Calculated properties

* CsAuZnSe$_2$ in Cmme, shear strain of +3.38% between the [001] and [100] directions: r2SCAN+D4 theoretical smallest direct gap 2.308 eV
* YScIn2N4 in Pmm2, -3% uniaxial strain along [001]: r²SCAN lattice constant a 3.344 Å, lattice constant b 4.774 Å, lattice constant c 6.352 Å, density 6.869 g/cm³, mean distance to the nearest neighbour 2.285 Å, shortest distance from N to its first shell of neighbours 2.265 Å
* Hf$_3$SnO$_8$ in I$\bar{4}$2m: PET-OMAD-S (machine-learned potential) lowest optical phonon at the zone centre (negative if imaginary) 32.09 cm⁻¹
* CuGa2AsS2 in I-4m2, -1% uniaxial strain along [100]: r²SCAN volume 19.9 Å³ per atom
* CaZnAl in Imma: r²SCAN formation energy -0.33 eV per atom
* MgCd$_3$Te$_3$Se in Pm: PET-MAD-S 1.6 (machine-learned potential) formation energy -0.75 eV per atom
* Ca$_3$SeC$_3$ in Cmmm, +1.5% strain along the [010] axis, no transverse cell relaxation: MS1 energy relative to the unstrained cell 2.381 meV/atom, uniaxial stress, positive in tension 2.505 GPa
* Zr$_2$SnS$_3$Se$_3$ in P3m1: HLE17 hole mass (harmonic mean over directions) 0.342 m_e
* L12 MnNi$_3$: HSE formation energy -0.25 eV per atom
* MgZn5CdS7 in Cm: GGA-PBEsol (remark: without LO-TO splitting) highest zone-center phonon frequency 372 cm⁻¹
* ordered Ba$_{0.5}$Ca$_{0.5}$F in R$\bar{3}$m: LDA volume 24.6 Å³ per atom
* Rb2Cs2Zn4AsP3 in Cm: r²SCAN formation energy -0.55 eV per atom
* ZrSiC$_2$ in P6$_3$mc: GGA-PBEsol volume 13.2 Å³ per atom
* ScInAl$_2$N$_4$ in P$\bar{4}$m2, (100) in-plane biaxial strain of +2.4%: DSH theoretical smallest direct gap 3.107 eV
* Na$_2$LiAu$_3$C$_6$ in R32: HISS elastic constant C33 472.6 GPa, elastic constant C44 2.76 GPa, highest zone-centre vibration of the computed cell 2131 cm⁻¹, Poisson's ratio (Hill average) 0.293
* HgPb3Se3Te in R3m, at 2 GPa: GGA-PBEsol (remark: without LO-TO splitting) highest zone-center phonon frequency 149 cm⁻¹